DFT results

At the HSE06 level, the (10-11) facet of CaHfO<sub>3</sub> [R-3, #148] (9.1-Å-thick slab) shows a calculated band gap of 4.85 eV.

According to r2SCAN, the (001) facet of Li<sub>3</sub>Ba<sub>2</sub>NbN<sub>4</sub> [C2/c, #15] (9.6-Å-thick slab) has a calculated band gap of 1.97 eV.

According to HSEsol, the (100) facet of Fr<sub>4</sub>RbBr<sub>5</sub> [Immm, #71] (10.2-Å-thick slab) has a calculated band gap of 4.56 eV.

At the PBEsol level, the (100) facet of Sr<sub>3</sub>Al<sub>2</sub>Sn<sub>2</sub> [Immm, #71] (11.1-Å-thick slab) shows a calculated band gap of 0.00 eV.

According to HSE06, the (110) facet of CoAsO<sub>4</sub> [Imma, #74] (8.0-Å-thick slab) has a calculated band gap of 3.61 eV.

At the HSE06 level, the (110) facet of Z-phase NbCrN (10.6-Å-thick slab) shows a calculated band gap of 0.00 eV.

According to GFN1-xTB (tight binding), SnGeC<sub>4</sub>Si<sub>2</sub> [I-4, #82] has a calculated band gap of 2.06 eV.

According to vdW-DF, HfTi<sub>2</sub>Se<sub>6</sub> [P-31c, #163] has a calculated band gap of 0.00 eV.

At the r²SCAN+rVV10 level, LaFeIrSi<sub>2</sub> [I-4m2, #119] shows a calculated band gap of 0.00 eV.

According to r2SCAN, the (010) facet of HfNb<sub>2</sub>P [Cmcm, #63] (4.9-Å-thick slab) has a calculated band gap of 0.00 eV.

According to BLYP, the (100) facet of tetragonal CsSrCl<sub>3</sub> (3.9-Å-thick slab) has a calculated band gap of 4.32 eV.

At the r2SCAN level, Mn<sub>2</sub>FeIr [Fm-3m, #225] shows a calculated band gap of 0.00 eV.

At the LDA level, YCr2O6 [P-31m] shows a calculated band gap of 0.00 eV.

According to rev-vdW-DF2, Heusler HfPd2Sn [Fm-3m] has a calculated band gap of 0.00 eV.

At the PBEsol level, the (11-20) surface of SrCaAu2Ga2 [P-3m1] (6.8 Å film) shows a calculated band gap of 0.00 eV.

At the HSE06 level, the (010) facet of ScZr<sub>2</sub>P [Cmcm, #63] (10.4-Å-thick slab) shows a calculated band gap of 0.00 eV.

At the r²SCAN+SOC level, the (11-20) surface of BaPd2Au [R-3m] (4.6 Å film) shows a calculated band gap of 0.00 eV.

At the HSE06 level, the (100) facet of ScGeTe [P4/nmm, #129] (9.6-Å-thick slab) shows a calculated band gap of 0.00 eV.

At the r2SCAN level, Ta5Mn4Fe [P4/mmm] shows a calculated band gap of 0.00 eV.

According to HSE06+D3(BJ), a 2D sheet of IrSnSe<sub>4</sub> [C2/m, #12] (number of layers: 1) has a calculated band gap of 0.00 eV.

According to LDA, the (110) facet of Ti<sub>5</sub>In<sub>4</sub> [I4/mmm, #139] (7.1-Å-thick slab) has a calculated band gap of 0.00 eV.

At the LDA level, Ge2TeSSe2 [P21] shows a calculated band gap of 0.65 eV.

According to HSE06, SrAlGaS<sub>4</sub> [I222, #23] has a calculated band gap of 4.50 eV.

At the PBEsol level, the (010) facet of PbSnS<sub>2</sub> [Pmmn, #59] (8.8-Å-thick slab) shows a calculated band gap of 0.43 eV. Measurements on bulk PbSnS2 (Pnma) find an optical gap of 1.05 eV.